formula  symmetry  method  formation energy [eV/atom]
trigonal MgLaCuP<sub>2</sub>  P3m1, no. 156  DFT-r2SCAN  -1.06